compound, case, functional, remark, result
wurtzite AlN co-doped with Li (12.5% of cation sites) and Si (25% of cation sites), "no applied stress, one SQS realization with cell contents Al30Si12Li6N48, uniformly poled (one domain)", LDA, not checked against measurements, "piezoelectric tensor element e33 1.75 C/m2; piezoelectric tensor element e31 -0.60 C/m2; piezoelectric tensor element e15 -0.31 C/m2; effective piezoelectric stress coefficient e31,f of a clamped film -1.15 C/m2"
polar orthorhombic (Pca21) HfO2 with La on 6.25% of the cation sites and Mo on 3.12% of the cation sites, "stress-free, one quasi-random Hf29La2MoO64 cell, single domain, axis 1 the long one and 3 along the polarization as counted from fluorite", LDA, not checked against measurements, piezoelectric tensor element e33 -1.69 C/m2; piezoelectric tensor element e31 -1.66 C/m2; piezoelectric tensor element e32 -1.44 C/m2; piezoelectric tensor element e15 -0.18 C/m2; piezoelectric tensor element e24 0.75 C/m2
wurtzite AlN with Yb on 25% of the cation sites, "stress-free, one quasi-random Al36Yb12N48 cell, single domain", r²SCAN+rVV10, not checked against measurements, "piezoelectric tensor element e33 2.02 C/m2; piezoelectric tensor element e31 -0.74 C/m2; piezoelectric tensor element e15 -0.34 C/m2; effective piezoelectric stress coefficient e31,f of a clamped film -1.70 C/m2"
wurtzite GaN doped with 16.7% La on the cation sites, "(0001) layer biaxially strained by -3%, one quasi-random Ga40La8N48 structure, one polar domain", r2SCAN, not checked against measurements, "piezoelectric tensor element e33 0.41 C/m2; piezoelectric tensor element e31 -0.73 C/m2; piezoelectric tensor element e15 -0.62 C/m2; effective piezoelectric stress coefficient e31,f of a clamped film -0.87 C/m2"